With r2SCAN, we obtain for a Pb_In center in YScInN3 [P3m1] (1 in 4) a total spin moment per cell of 0.916 μ_B and a maximum local spin moment of 0.200 μ_B.

With r2SCAN, we obtain for a neutral V_Mg center in LiMgH3 [R3c] (70-atom cell) a total spin moment per cell of 2 μ_B and a maximum local spin moment of 0.136 μ_B.

With vdW-DF2, we obtain for a S_N center (site 4 of 4) in α-Si3N4 [P31c] (1 in 16) (remark: doubtful: the moment doesn't fit the electron count, so bands are partly filled on this k-mesh) a total spin moment per cell of 0.889 μ_B and a maximum local spin moment of 0.156 μ_B.

With SCAN, we obtain for Bi substituting for Se in W2S3Se [Pmm2] (1 in 4) (remark: doubtful: the moment doesn't fit the electron count, so bands are partly filled on this k-mesh) a total spin moment per cell of 0.815 μ_B and a maximum local spin moment of 0.161 μ_B.

Calculations on a B_Si center (site 2 of 5) in Si5GeN8 [Cc] (1 in 10) with LDA (remark: doubtful: the moment doesn't fit the electron count, so bands are partly filled on this k-mesh) yield a total spin moment per cell of 0.887 μ_B and a maximum local spin moment of 0.356 μ_B.

Calculations on a neutral V_W center in WMoSSe3 [P3m1] (24-atom cell) with PBE+D3(BJ) (remark: doubtful: the moment doesn't fit the electron count, so bands are partly filled on this k-mesh) yield a total spin moment per cell of 0.853 μ_B and a maximum local spin moment of 0.128 μ_B.

Calculations on a S_Br center in AuBr [Fddd] (under +2% of biaxial strain in the (110) plane, 25% S) with r2SCAN yield a total spin moment per cell of 1 μ_B and a maximum local spin moment of 0.415 μ_B.

Calculations on a Sr_Rb center in cubic RbMgF3 (25% Sr) with r2SCAN (remark: doubtful) yield a total spin moment per cell of 0.340 μ_B and a maximum local spin moment of 0.010 μ_B.

With PBE, we obtain for a F_O center (site 3 of 8) in LiCuPO4 [P-1] (1 in 16) (remark: doubtful) a total spin moment per cell of 2.999 μ_B.

With PBE+D3, we obtain for a neutral Al vacancy in Al2O3 [Pbcn] (40-atom cell) a total spin moment per cell of 3.001 μ_B and a maximum local spin moment of 0.389 μ_B.

With LDA, we obtain for a neutral Zr vacancy in ZrO2 [P42/nmc] (24-atom cell) a total spin moment per cell of 4 μ_B and a maximum local spin moment of 0.653 μ_B.

Calculations on a Zr_Sc center in ScCuSTe [Pmm2] (1 in 8) with r2SCAN (remark: doubtful: the moment doesn't fit the electron count, so bands are partly filled on this k-mesh) yield a total spin moment per cell of 0.778 μ_B and a maximum local spin moment of 0.241 μ_B.

With HSE06, we obtain for a neutral Se vacancy in WVS3Se [P3m1] (24-atom cell) a total spin moment per cell of 4.124 μ_B and a maximum local spin moment of 1.045 μ_B.

Calculations on a neutral In vacancy (3-fold site) in In2CTe [R3m] (under -1% of biaxial strain in the (0001) plane (on the ordered crystal's own axes), 28-atom cell) with PBE (remark: doubtful) yield a total spin moment per cell of 2.926 μ_B and a maximum local spin moment of 0.248 μ_B.

Calculations on Fe substituting for Mo (site 1 of 4) in Mo4S7Te [Pm] (25% Fe) with PBE+D3(BJ) (remark: doubtful: the moment doesn't fit the electron count, so bands are partly filled on this k-mesh) yield a total spin moment per cell of 1.187 μ_B and a maximum local spin moment of 1.053 μ_B.

With r2SCAN, we obtain for an As_Si center (next to 6 Co and 3 Pd) in CoPdSi [P-62m] (1 in 9) (remark: doubtful) a total spin moment per cell of 8.974 μ_B.